CrW3CN3 [P3m1]
functional: WC
density of states N(E) averaged over approximately EF ± 0.2 eV: 0.470 states/eV per atom

Cs₂CdSnBr₅Cl [Amm2]
functional: PW91
computed smallest valence-to-conduction band gap at the same k-point: 1.670 eV

L12 TiCo₃ [Pm3̄m]
functional: AM05
density of states N(E) averaged over approximately EF ± 0.2 eV: 1.388 states/eV per atom
spin polarization near the Fermi level: -36.51 %
maximum spin magnetic moment on a single atom: 0.871 μ_B

ZrTi₅N₄O₆ [Cm]
functional: r2SCAN meta-GGA
directional harmonic mean hole mass ⟨1/mh*⟩⁻¹: 0.904 mₑ